DFT results

An As(Cu) center (site 2 of 2) in orthorhombic BaCu3O4 (space group Cmmm) (on 1 of 12 sublattice sites) was studied in r2SCAN (remark: doubtful: the moment doesn't fit the electron count, so bands are partly filled on this k-mesh), where its net spin moment of the cell equals 3.745 μB and its largest spin moment on one atom equals 0.586 μB.
monoclinic ordered LaAl0.75In0.25Se2 (space group Cm) was studied in HSE06, where its volume equals 25.1 Å³/atom.
The (110) surface of IrRh2Pt (space group P4/mmm) (5.7 Å film) was studied in LDA, where its work function equals 5.36 eV.
A (001)-oriented surface of orthorhombic V11Ru (space group Immm) (18.7 Å thick) was studied in r2SCAN, where its surface energy equals 2.85 J/m2.
Within HSE06, a Na(Nb) center in hexagonal Nb3Te4 (space group P6_3/m) (on 1 of 18 sublattice sites) is found to have a substitution energy of 0.71 eV.
monoclinic ordered LaSi0.5Ge0.5 (space group P2_1/m) was studied in LDA (remark: doubtful: it includes the strain energy of another functional's geometry), where its energy of mixing from LaGe and LaSi in the Cmcm structure equals 8.657 meV/atom.
A Mo(V)⁰ center in tetragonal Mo2VO6 (space group P4_2/mnm) (36-atom supercell) was studied in LDA, where its density of states within about 0.4 eV of the Fermi level equals 0.506 states/eV per atom, its spin polarisation near the Fermi level equals 11.67 %, its net spin moment of the cell equals 2.566 μB and its largest spin moment on one atom equals 1.054 μB.
Within r2SCAN, an Y(Sr) center in orthorhombic strontium tin oxide (space group Pnma) (on 1 of 8 sublattice sites) is found to have a lattice constant a of 5.778 Å, a lattice constant b of 8.099 Å, a lattice constant c of 5.710 Å, a mean distance from the doped site to its 8 nearest neighbours of 2.502 Å and a change in volume per atom of 0.799 %.
Within r2SCAN, a slab cut parallel to the (10-10) plane of Y3PtZn3Si2 (slab thickness of about 12 Å, indexed in the ordered cell, Y atoms nearest the surface replaced with Lu) is found to have a density of states within about 0.2 eV of the Fermi level of 0.402 states/eV per atom.
Within r2SCAN, a Ge(Ga) center in orthorhombic Ga2Al4AsSb5 (space group Pmm2) (on 1 of 8 sublattice sites) (remark: doubtful) is found to have a net spin moment of the cell of 0.250 μB and a largest spin moment on one atom of 0.032 μB.
The (001) surface of TiSe2 (space group Fd-3m) (12.6 Å film) was studied in r2SCAN, where its mean distance to the nearest neighbour equals 2.492 Å, its distance between the film's outermost nuclei equals 10.64 Å and its shortest distance between two atoms equals 2.414 Å.
A (100)-oriented surface of tetragonal UGeTe (space group I4/mmm) (6.1 Å thick) was studied in PBEsol, where its density of states within about 0.2 eV of the Fermi level equals 2.581 states/eV per atom, its spin polarisation near the Fermi level equals 84.95 % and its largest spin moment on one atom equals 2.076 μB.
A (110)-oriented surface of tetragonal Ti4TaFe5 (space group P4/mmm) (4.2 Å thick) was studied in PBEsol+DMFT, where its largest lasting moment of a d shell in the paramagnet equals 0.798 μB, its largest instantaneous moment of a d shell equals 1.890 μB and its mass enhancement of the quasiparticles equals 1.496.
A (100)-oriented surface of tetragonal Ag8Ga (space group I4/mmm) (8.5 Å thick) was studied in r2SCAN, where its density of states within about 0.2 eV of the Fermi level equals 0.336 states/eV per atom.
An O(N) center in antiferroelectric potassium cyanide (on 1 of 8 sublattice sites) was studied in r2SCAN+D4, where its net spin moment of the cell equals 1 μB and its largest spin moment on one atom equals 0.193 μB.
A slab cut parallel to the (101) plane of ZrTiAg (~10 Å thick) was studied in HSE06, where its density of states within about 0.2 eV of the Fermi level equals 0.755 states/eV per atom.
A S(P) center in tetragonal Ni8In2P (space group P4/mmm) (on 1 of 4 sublattice sites) was studied in PET-OMAD-S (machine-learned potential), where its substitution energy equals 0.80 eV.
Within SevenNet-0 (machine-learned potential), CuNbO3 (space group P21/c) is found to have a bulk modulus of 157 GPa.
Within r2SCAN, orthorhombic La2Ni2GeAs (space group Amm2) is found to have a volume of 20.9 Å³/atom.
SrYMg4Pt2 (space group Pm) was studied in r2SCAN+SOC, where its density of states within about 0.4 eV of the Fermi level equals 0.522 states/eV per atom.
Within PBEsol, the (11-20) surface of Mg2CdZn2Se5 (space group R3m) (8.2 Å film) is found to have a surface energy of 0.40 J/m2.
Lu substituting for U in UFeC2 (space group P4/nmm) (1 in 8) was studied in LDA+SOC, where its density of states within about 0.4 eV of the Fermi level equals 1.188 states/eV per atom.
orthorhombic CaSn2S5 (space group Pmmn) was studied in rVV10, where its hole mass (harmonic mean over directions) equals 0.511 m_e.
Within PBEsol, a slab cut parallel to the (010) plane of diiron carbide (thickness ~10 Å, Ni replacing the outermost Fe atoms) is found to have a work function of 5.26 eV.